First-principles data

Calculations on a neutral Ti-on-Ta antisite in Ti5TaSb2 in P-4m2 (32-atom cell) with DFT (r2SCAN) yield a mean radial displacement of the defect's first coordination shell (positive outward) of 0.008 Å and a maximum host-atom displacement of 0.032 Å. Calculations on a neutral S vacancy in PtS2 in Fd-3m (24-atom cell) with hybrid DFT (HSE06) yield a mean radial displacement of the defect's first coordination shell (positive outward) of -0.023 Å and a maximum host-atom displacement of 0.068 Å. With DFT (r2SCAN), we obtain for a neutral Ge vacancy (site 9 of 9) in Sn6Ge9Si in Cm (32-atom cell) (remark: doubtful: a label or description may not fit the structure that was computed) a mean radial displacement of the defect's first coordination shell (positive outward) of -0.513 Å. Calculations on a neutral Ge antisite on the Ni site (site 2 of 3) in ordered YNi2Sn0.5Ge1.5 in P-4m2, #115 (supercell of 30 atoms) with DFT (r2SCAN) yield a mean radial displacement of the defect's first coordination shell (positive outward) of 0.152 Å and a maximum host-atom displacement of 0.153 Å. With DFT (r2SCAN), we obtain for the neutral Sc vacancy in LaScAl2 in Fm-3m, #225 (supercell of 32 atoms) a mean radial displacement of the defect's first coordination shell (positive outward) of 0.016 Å and a maximum host-atom displacement of 0.065 Å. Calculations on a neutral Ga antisite on the As site (next to 3 Ga and 1 In) in ordered In0.5Ga0.5P0.75As0.25 in Pm, #6 (supercell of 32 atoms) with DFT (r2SCAN) yield a mean radial displacement of the defect's first coordination shell (positive outward) of 0.012 Å and a maximum host-atom displacement of 0.065 Å. Calculations on the neutral Sn vacancy (site 5 of 6) in Si7GeSn6 in Imm2, #44 (supercell of 28 atoms) with DFT (r2SCAN) yield a mean radial displacement of the defect's first coordination shell (positive outward) of -0.799 Å and a maximum host-atom displacement of 2.589 Å. With DFT (r2SCAN), we obtain for the neutral Ni vacancy in Co4Ni3 in P63/m, #176 (supercell of 28 atoms) a mean radial displacement of the defect's first coordination shell (positive outward) of -0.025 Å and a maximum host-atom displacement of 0.047 Å. With DFT (r2SCAN), we obtain for the neutral Pt vacancy (12-fold site) in Sc2Pt3CuSi4 in P-4m2, #115 (supercell of 40 atoms) a mean radial displacement of the defect's first coordination shell (positive outward) of -0.052 Å and a maximum host-atom displacement of 0.079 Å. With DFT (r2SCAN), we obtain for the neutral Nb vacancy (next to 4 C and 2 N) in Hf4Nb2C3N3 in P2/m, #10 (supercell of 24 atoms) a mean radial displacement of the defect's first coordination shell (positive outward) of 0.071 Å and a maximum host-atom displacement of 0.095 Å. Calculations on a neutral Zr vacancy (site 1 of 2) in Zr3MoRu2Si3 in Cm (27-atom cell) with DFT (r2SCAN) yield a mean radial displacement of the defect's first coordination shell (positive outward) of -0.054 Å and a maximum host-atom displacement of 0.183 Å. Calculations on the neutral Ir vacancy in Ta2IrB2 in P4/mbm, #127 (supercell of 30 atoms) with DFT (r2SCAN) yield a mean radial displacement of the defect's first coordination shell (positive outward) of 0.049 Å and a maximum host-atom displacement of 0.137 Å.